Simulation summary

When SrPtGa2 (R-3m) is calculated with rVV10, the electronic DOS in a window of about ±0.2 eV centered on the Fermi energy is 0.791 states/eV per atom and the average Fermi velocity is 4.369 10⁵ m/s.

When Mo2SeTe3 (Pm) is calculated with LDA, the electronic DOS in a window of about ±0.2 eV centered on the Fermi energy is 0.372 states/eV per atom.

We ran r2SCAN on RhAuAg4 (Pmmm) and found that its electronic DOS in a window of about ±0.2 eV centered on the Fermi energy is 0.449 states/eV per atom, its spin polarization around the Fermi energy is -31.90 %, its isotropic shear modulus μ (Hill approximation) is 37.02 GPa, its Hill-averaged Young's modulus is 101.2 GPa, its maximum spin magnetic moment on a single atom is 0.806 Bohr magnetons and its νH is 0.367.

We ran HSE06 on Sc2HfAg (P4/mmm) and found that its electronic DOS in a window of about ±0.2 eV centered on the Fermi energy is 0.836 states/eV per atom, its average Fermi velocity is 3.314 10⁵ m/s, its isotropic shear modulus μ (Hill approximation) is 39.02 GPa, its Hill-averaged Young's modulus is 100.4 GPa, its elastic stiffness coefficient c11 is 142.9 GPa and its elastic stiffness coefficient c12 is 35.23 GPa.

When Al3N2Sb (P3m1) (on the lattice of Al3N2As) is calculated with LDA, the electronic DOS in a window of about ±0.2 eV centered on the Fermi energy is 0.408 states/eV per atom.

We ran r²SCAN-L on PTe (I4/mmm) and found that its electronic DOS in a window of about ±0.2 eV centered on the Fermi energy is 0.399 states/eV per atom and its average Fermi velocity is 10.02 10⁵ m/s.

When AgTi4SnC2 (P-6m2) (on the lattice of MgTi4SnC2) is calculated with r2SCAN, the electronic DOS in a window of about ±0.2 eV centered on the Fermi energy is 0.584 states/eV per atom.

When HfZrPt2Ga4 (Amm2) (at 4 GPa) is calculated with r2SCAN, the electronic DOS in a window of about ±0.2 eV centered on the Fermi energy is 0.331 states/eV per atom.